DFT results

| compound | case | method | remark | core-level Ti 2p3/2 binding-energy shift (relative to the substrate's own line) [eV] |
|---|---|---|---|---|
| TiN(111) slab capped by a complete O plane in place of the next N plane, with one O–H bond per three capping O atoms | surface Ti atom (bonded to 3 O, and to O and 2 Cl of the adsorbate; 1.1 Å above the adsorbate-free surface's top heavy atom) beside intact adsorbed MoOCl4, 1.08 nm⁻² coverage | PBEsol ΔSCF on r2SCAN+rVV10 geometries | its lab check passed, but had no case like this; an idealized termination; a bond of the surface opens | 0.28 |
| bare C54-TiSi2(001) | surface Ti atom (bonded to H and 8 Si, and to C and Ga of the adsorbate; 0.1 Å above the adsorbate-free surface's top heavy atom) beside intact adsorbed GaEt3, coverage 0.64 per nm² | PBEsol ΔSCF on r2SCAN+rVV10 geometries | its lab check passed, but had no case like this; the thin slab distorts; the surface is metastable, as it has a lower form; at best metastable, as a reacted form is lower | 0.67 |